Compound; System; Method; Remark; Result
gaseous ZnC7H16O in the saturated vapor over solid Zn4(OCH2tBu)4(Et)4; crystal of discrete molecules packed in P42/n, 2 f.u. in the primitive cell; PBE0-D4//rev-vdW-DF2; "the same calculation in rev-vdW-DF2 missed its lab check on differences between like compounds; melting and decomposition are ignored; this method overstates metal-organics' vapor pressures, on average over tenfold; a very soft mode may overstate the entropy and pressure"; mole fraction in the saturated vapor at a total pressure of 1 Torr 0.0086
gas-phase dissociative electron attachment e⁻ + NEt3 → NEt2 + C2H5⁻; parent molecule: triethylamine; B2GP-PLYP-D3(BJ)//ωB97X-D3(BJ); not checked against measurements; 0 K thermochemical threshold energy 3.39 eV
SiO2 on Si0.75Ge0.25(110) strained to Si; "interstitial H (charge +1; 3.0 Å into the amorphous SiO2 from the interface; nearest its centre are H at 0.0 Å, O at 1.0 Å and O at 1.8 Å) in a stack"; PBEsol on HSE06 geometries; "atoms' shifts narrowly missed their lab check; one small model of the interface"; "initial-state contribution to the defect-induced O 1s binding-energy shift of an atom 1.0 Å from the defect's center 3.24 eV; initial-state contribution to the defect-induced O 1s binding-energy shift of an atom 1.8 Å from the defect's center 1.28 eV; change in Si 2p binding energy on introducing the defect (initial-state model, single atom, lower in value of 2 kinds of site 2.4 Å from the defect centre) 1.35 eV; change in Si 2p binding energy on introducing the defect (initial-state model, single atom, higher in value of 2 kinds of site 2.4 Å from the defect centre) 1.42 eV; initial-state contribution to the defect-induced O 1s binding-energy shift of an atom 2.7 Å from the defect's center 0.57 eV; change in O 1s binding energy on introducing the defect (initial-state model, single atom, lower in value of 2 kinds of site 2.8 Å from the defect centre) 0.89 eV"
bare Ir(111); "surface Ir atom (bonded to 9 Ir, and to C of the adsorbate; 0.1 Å above the adsorbate-free surface's top heavy atom; one of 2 alike) beside reacted InMe3 (split into CH3In (on Ir) and 2 × CH3 (on Ir)), coverage 0.98 per nm²"; PBEsol ΔSCF on r²SCAN+rVV10 geometries; "its lab check passed, but had no case like this; other products may be lower"; "Ir 4f7/2 core-electron binding energy (CEBE) from EF on a scale anchored to one measured line 60.50 eV; Ir 4f7/2 CLS relative to the substrate component -0.31 eV"